Calculated properties

| formula | space group | functional | remark | effective mass of electrons [m_e] |
|---|---|---|---|---|
| Ga2Al2PN3 | I-42m | LDA | - | 0.17 |
| Sn4S5Se3 | R3m | PBEsol | - | 0.34 |
| MgP2SnS6 | C2 | LDA | - | 0.83 |
| MgCdZnS3 | C2221 | PBEsol | - | 0.19 |
| MgCdI4 | C2/m | PBE+D3(BJ) | - | 0.49 |
| Mn2BiSbSe4I2 | Cm | PBEsol | - | 0.95 |
| InGaAlAs3 | Imm2 | r2SCAN+D3(BJ) | - | 0.07 |
| In3GaSeS3 | Pm | PBE+D3(BJ) | - | 0.14 |
| Re3S4Cl | P-1 | LDA | doubtful | 1.07 |
| Ag4I3Br | Pm-3m | vdW-DF2 | - | 0.22 |
| Sc2BiAlO6 | R-3 | AM05 | - | 1.58 |
| Sr3Zr2SnO9 | Cmmm | r²SCAN | - | 0.92 |